formula & space group & functional & formation energy [eV per atom] \\
\hline
Zr2IBr3 & R3 & r²SCAN+rVV10 & -1.32 \\
Sc$_{2}$Co$_{3}$Si & P6$_{3}$/mmc & PBE & -0.61 \\